Computed values

| Compound | Space group | System | Theory | Remark | Result |
|---|---|---|---|---|---|
| L1₁-ordered CuPt | - | - | DFT-r2SCAN | not checked against measurements | squared Drude plasma energy (along a) 64.2 eV²; squared Drude plasma energy (along c) 25.9 eV² |
| Cu3Au-type Ir3Sc | - | - | RPBE | not checked against measurements | squared Drude plasma energy 38.5 eV² |
| NbRh3 | P63/mmc | - | r²SCAN + spin-orbit coupling | not checked against measurements | squared Drude plasma energy (along a) 27.2 eV²; squared Drude plasma energy (along c) 30.1 eV² |
| CaCu5-type Cu5Y | - | - | DFT-PBEsol | not checked against measurements | squared Drude plasma energy (along a) 21.8 eV²; squared Drude plasma energy (along c) 57.2 eV² |
| B20 AlPt | - | - | DFT-PBEsol | not checked against measurements | squared Drude plasma energy 7.67 eV² |
| Al5Mo | R-3c | - | DFT-PBEsol | not checked against measurements | squared Drude plasma energy (along a) 14.4 eV²; squared Drude plasma energy (along c) 16.7 eV² |
| AlB2 | P6/mmm | - | DFT-r2SCAN | not checked against measurements | squared Drude plasma energy (along a) 71.3 eV²; squared Drude plasma energy (along c) 111 eV² |
| Ru3ScC | Pm-3m | - | DFT-r2SCAN | not checked against measurements | squared Drude plasma energy 19.0 eV² |
| CuNi2Ti | Pmmn | axes labelled so that a is shorter than b | RPBE | not checked against measurements | squared Drude plasma energy (along a) 21.4 eV²; squared Drude plasma energy (along b) 18.5 eV²; squared Drude plasma energy (along c) 9.03 eV² |
| Au2ScAl | Fm-3m | - | DFT-r2SCAN | not checked against measurements; the lattice has imaginary phonons at 295 K in one or more functionals | squared Drude plasma energy 39.2 eV² |
| β-AgLi | Pm-3m | - | DFT-PBEsol | not checked against measurements | squared Drude plasma energy 59.2 eV² |
| half-Heusler MgPtSb | F-43m | - | DFT-r2SCAN | not checked against measurements | squared Drude plasma energy 39.5 eV² |